{"compound": "monoclinic ZrS2I2", "space_group": "C2/m", "system": "2D form, 4-layer stack", "method": "r²SCAN+D3(BJ)", "VBM depth below vacuum [eV]": 6.24}
{"compound": "tetragonal Cu2AlBS4", "space_group": "I-4", "system": "(100) face, 12.7 Å thick", "method": "LDA", "remark": "doubtful: the cells may differ in a second way, such as a distortion that only some of them made, so their differences needn't come from the stated change", "VBM depth below vacuum [eV]": 5.99}